DFT-PBEsol predicts that Hf$_{2}$Nb$_{4}$C$_{3}$ (C2/m) has a B$_{0}$ of 202 GPa. DFT-PBEsol predicts that a Si dopant on a Ga site (SiGa) (site 2 of 3) in In$_{3}$Ga$_{3}$N$_{4}$As$_{2}$ (P3m1) (substitution level 1/9) has a ΔE$_{sub}$ of -0.4 eV. DFT-r2SCAN predicts that Ni2Cu3Ag3Al2 (Pm) has an average distance from Cu to its 12 nearest neighbors of 2.709 Å and an average distance from Ag to its 12 nearest neighbors of 2.739 Å. HSEsol gives the (11-20) surface of Mg2CdHgSe4 (P3m1) (10.7 Å film) a theoretical band gap of 2.1 eV. DFT-r2SCAN predicts that a (100)-oriented Sc$_{3}$Mo$_{4}$ surface (I4/mmm) (7.9 Å slab) has an E$_{surf}$ of 2.2 J/m^2. DFT-PBEsol gives a neutral Rh vacancy (VRh) (site 2 of 4) in Ir$_{3}$Rh$_{5}$ (Pmm2) (supercell size: 32 atoms, chemical potential limit: Rh-rich) a formation energy E$_{f}$ of 2.0 eV. DFT-r2SCAN predicts that Ta$_{4}$Nb$_{3}$N$_{7}$ (P$\bar{6}$m2) has a lattice parameter along the a axis of 2.944 Å and a cell parameter along the c axis of 20.17 Å. BEEF-vdW gives a neutral At interstitial (At$_{i}$) in BaH$_{2}$At (Cm) (simulation box of 32 atoms) (remark: doubtful: the cell, or its vacuum, may be too small for this result) a theoretical width of the largest electronic gap close to E$_{F}$ of 1.661 eV and a theoretical HOMO-LUMO gap of 0.000 eV. SCAN predicts that a Te dopant on an I site (TeI) in SrAcO$_{2}$I (I4mm) (substitution level 1/5) (remark: doubtful: it includes the strain energy of another functional's geometry) has a ΔE$_{sub}$ of 2.4 eV. WC gives a (0001)-oriented ZrCu$_{3}$ surface (P6$_{3}$/mmc) (4.2 Å slab) (remark: doubtful: it includes the strain energy of another functional's geometry) an E$_{surf}$ of 2.1 J/m^2. r²SCAN+rVV10 predicts that an As dopant on a Te site (AsTe) (site 2 of 6) in BiSb$_{2}$GaTe$_{6}$ (P1) (substitution level 1/18) (remark: doubtful: the cells may differ in a second way, such as a distortion that only some of them made, so their differences needn't come from the stated change) has a DOS near E$_{F}$ (about ±0.4 eV) of 0.244 states/eV per atom. DD-RSH-CAM gives a neutral Cs vacancy in CsTaP2O8 (C2/m) (48-atom cell) (remark: doubtful) a total spin magnetic moment of the cell of 1 μB.